DFT results

crystal	space group	case	functional	remark	result
Si–O bond cleavage in SiF3-OSiH3 (a cluster model of SiO2) by OH⁻ in aqueous solution	-	4 further explicit waters, etchant at 1 mol/L, an alternative to the lowest path found, associative path	ωB97M-V/C-PCM//B3LYP-D4	this method missed its lab check; rough, as a constrained structure stands in for a saddle	Gibbs energy barrier at 25 °C (largest rise from the reactants or any minimum reached first) 66.4 kJ/mol
zincblende InP	No. 216	pair made of sulfur on the phosphorus site and beryllium on the indium site, charge 0, atom: In with 3 P at 2.54 to 2.56 Å and 1 S at 2.64 Å, 2.6 Å from the defect	r2SCAN ΔSCF	such values missed their lab check, which had only other elements; one k-point can split like atoms by about 0.3 eV	core-level In 3d binding-energy shift (relative to the perfect crystal) 0.34 eV; initial-state part of the In 3d shift (relative to the perfect crystal) 0.29 eV; final-state (screening) part of the In 3d shift (relative to the perfect crystal) 0.05 eV